Computed values

| Compound | Symmetry | Functional | Result |
|---|---|---|---|
| Cd2SeTe2Zn | Cm, monoclinic | DFT (r2SCAN) | hole mass (harmonic mean over directions) 0.229 m_e |
| OSY | Cmce, orthorhombic | DFT (PBEsol) | hole mass (harmonic mean over directions) 0.584 m_e; shear modulus (Hill average) 54.99 GPa; Young's modulus (Hill average) 141.6 GPa; Poisson's ratio (Hill average) 0.288; longitudinal speed of sound in a polycrystal 6.261 km/s |